First-principles data

wurtzite GaN (space group P63mc), zinc–silicon defect pair (Zn_Ga–Si_Ga), charge 0, C1 symmetry, local vibrational mode: the 6th highest of 8, in a phonon gap by DFT-r2SCAN (remark: its lab check passed, but had no case like this) => harmonic wavenumber 404 cm-1, harmonic wavenumber (³⁰Si in place of ²⁸Si at the defect's Si) 398 cm-1